Relaxed structures from a DFT study of one Cs atom on free-standing monolayer 1T-PtSe2 with two Se vacancies, one in each face and as close as they can be

They can include metastable forms and reference structures, such as a clean host or a free molecule. Learned potentials proposed many of the starting structures, and made any amorphous part.

A slab (CsPt16Se30, net moment 1 μB), relaxed in r2SCAN+rVV10:
47
Lattice="14.737 0 0 -7.3685 12.7626 0 0 0 17" pbc="T T F"
Se 0.879 2.59 6.254
Se 11.961 2.631 6.326
Se 4.652 2.688 6.319
Se -0.933 5.83 6.285
Se 2.771 5.842 6.317
Se -2.788 9.043 6.285
Se 0.929 9.047 6.286
Se 8.257 9.048 6.327
Se 4.647 9.097 6.348
Se -4.688 12.233 6.254
Se -0.926 12.245 6.317
Se 2.831 12.243 6.348
Se 8.297 2.658 6.383
Se 10.126 5.849 6.367
Se 6.448 5.861 6.383
Pt 2.702 1.562 7.526
Pt -0.845 1.509 7.602
Pt 0.906 4.749 7.587
Pt 11.987 4.755 7.65
Pt -0.928 7.975 7.596
Pt 2.775 7.991 7.624
Pt 10.11 8.007 7.65
Pt -2.804 11.177 7.587
Pt 0.937 11.174 7.624
Pt -6.486 11.279 7.601
Pt 6.426 1.593 7.679
Pt 10.171 1.589 7.696
Pt 4.59 4.772 7.679
Pt 8.291 4.789 7.7
Pt 6.459 8.017 7.696
Pt 4.635 11.187 7.713
Se 4.508 0.519 8.933
Se 2.701 3.649 8.932
Se -0.883 3.691 8.943
Se -2.753 6.921 8.948
Se 0.903 6.907 8.93
Se -0.937 10.095 8.93
Se -4.615 10.156 8.943
Se 8.294 0.518 8.985
Se 12.092 0.527 8.967
Se 6.435 3.718 9.018
Se 10.152 3.721 9.013
Se 4.593 6.927 8.985
Se 8.296 6.935 9.013
Se 2.721 10.082 8.968
Se 6.5 10.212 8.967
Cs 0.932 0.543 10.746

A slab (CsPt16Se30, net moment 1 μB), relaxed in r2SCAN+rVV10:
47
Lattice="14.737 0 0 -7.3685 12.7626 0 0 0 17" pbc="T T F"
Cs 6.44 12.221 6.253
Se 0.872 2.548 8.034
Se 4.651 2.678 8.034
Se -0.924 5.825 7.988
Se 2.779 5.833 8.016
Se -2.779 9.039 7.988
Se 0.937 9.042 7.983
Se -4.72 12.233 8.034
Se -0.921 12.242 8.016
Se 11.987 2.605 8.057
Se 8.309 2.665 8.071
Se 10.125 5.839 8.053
Se 6.469 5.853 8.071
Se 4.671 9.112 8.068
Se 8.255 9.068 8.057
Se 2.865 12.241 8.069
Pt 2.738 1.574 9.289
Pt 0.913 4.743 9.305
Pt -0.918 7.971 9.301
Pt 2.782 7.988 9.322
Pt -2.799 11.171 9.305
Pt 0.947 11.167 9.322
Pt 13.859 1.479 9.4
Pt 6.435 1.587 9.378
Pt 10.177 1.583 9.414
Pt -2.737 4.753 9.351
Pt 4.598 4.769 9.378
Pt 8.301 4.785 9.405
Pt -4.615 8.005 9.35
Pt 6.466 8.011 9.413
Pt 8.216 11.252 9.399
Pt 4.671 11.198 9.475
Se -2.754 6.911 10.634
Se 0.924 6.899 10.618
Se -0.925 10.103 10.618
Se 4.541 0.517 10.654
Se 8.299 0.515 10.684
Se 12.06 0.528 10.747
Se -0.885 3.711 10.673
Se 2.725 3.664 10.654
Se 6.443 3.713 10.715
Se 10.161 3.717 10.715
Se 4.601 6.919 10.684
Se 8.306 6.93 10.715
Se -4.591 10.13 10.673
Se 2.721 10.072 10.681
Se 6.493 10.17 10.747
